Simulation summary

Crystal  Case  Theory  Remark  Energy of reaction for ligand uptake [eV]
fluorinated m-ZrO2(-111) with 18.0 F/nm²  reaction Zr* + F* + Hhfac(g) → Zr(hfac)* + HF(g) at a top Zr atom (originally bonded to 6 F; already out on the surface, 6.4 Å from its lattice site), reconstructed surface, 1.33 nm² cell  rev-vdW-DF2//r2SCAN+rVV10  not checked against measurements; the surface has many rebuilt forms, and lower ones may exist; the surface is metastable, as it has a lower form  -0.22
ScF3(100) at its sixfold site  reaction Sc* + F* + HI(g) → ScI* + HF(g) at a top Sc atom (originally bonded to 6 F), 1.62 nm² cell  RPBE//r2SCAN+rVV10  not checked against measurements  0.94
fluorinated α-Al2O3(0001) with 10.2 F/nm²  reaction Al(CF3COO)2* + F* + CF3COOH(g) → Al(CF3COO)3* + HF(g) at a top Al atom (originally bonded to 3 F and 3 O), reconstructed surface, 1.37 nm² cell  HSE06-D3(BJ)//r2SCAN+rVV10  not checked against measurements; a state may be metastable; the surface has many rebuilt forms, and lower ones may exist  0.23
α-AlF3(01-12) decorated with a single added AlF3 unit  reaction Al* + N2H4(g) → Al(N2H4)* at the added Al atom (originally bonded to 5 F), 1.92 nm² surface cell  r2SCAN+rVV10  not checked against measurements; a state may be metastable  -2.26
a-HfOF2  reaction Hf(C2H5)2* + F* + Zn(C2H5)2(g) → Hf(C2H5)3* + ZnF(C2H5)(g) at a top Hf atom (originally bonded to 6 F), 1.39 nm² surface cell  r2SCAN+rVV10  not checked against measurements; one site of one small amorphous model  1.61
MgF2(110)  reaction Mg(C2H5)* + F* + Zn(C2H5)2(g) → Mg(C2H5)2* + ZnF(C2H5)(g) at a top Mg atom (originally bonded to 5 F), 1.58 nm² cell  rev-vdW-DF2//r2SCAN+rVV10  not checked against measurements  2.53
β-ZrF4(100) with one added ZrF4 unit  reaction Zr* + PEt3(g) → Zr(PEt3)* at the added Zr atom (originally bonded to 6 F), 1.54 nm² cell  ωB97M-V//r2SCAN+rVV10  not checked against measurements; a state may be metastable  -1.53
fluorinated bixbyite In2O3(111) with 3.4 F/nm²  reaction InI2* + F* + HI(g) → InI3* + HF(g) at a top In atom (originally bonded to 3 O and 3 F), 1.78 nm² surface cell  rev-vdW-DF2//r2SCAN+rVV10  not checked against measurements; a state may be metastable  -0.33